Ir(111) surface with a 1/4 ML (2×2) oxygen overlayer in fcc hollow sites, surface Ir atom (bonded to 9 Ir, and to F of the adsorbate; 1.2 Å below the adsorbate-free surface's top heavy atom; one of 2 alike) beside intact adsorbed TiF4, areal coverage of 0.98 per square nanometer by r2SCAN ΔSCF on r2SCAN+rVV10 geometries (remark: its lab check passed, but had no case like this; partly dissociated, with a bond stretched by over 18%; a bond of the surface opens) -> Ir 4f7/2 core-level binding energy relative to E_F (calibrated against one experimental peak) 60.59 eV, Ir 4f7/2 chemical shift referenced to the substrate's own Ir 4f7/2 line -0.21 eV, initial-state contribution to the Ir 4f7/2 core-level shift relative to the substrate peak -0.22 eV, Ir 4f7/2 core-level shift from the substrate line (final-state part only) 0.01 eV